r2SCAN meta-GGA gives YMgFe2 [Pmma] an average volume per atom of 20 Å3/atom.

r2SCAN meta-GGA predicts that YGa3Ge [Pnma] has an average volume per atom of 21 Å3/atom.